DFT results

3C-GaP, S–vacancy complex (S(P)–V(Ga)), charge -1, spin 1/2, about Cs symmetry, nucleus: P with 4 Ga at 2.36 to 2.38 Å, 3.97 Å from the atom with the most spin, mean of 2 alike by DFT-HSE06 (remark: the isotropic part lacks core polarization) → principal ³¹P hyperfine value (smallest in size) 5.19 MHz, principal ³¹P hyperfine value (middle in size) 5.42 MHz, principal ³¹P hyperfine value (largest in size) 30.5 MHz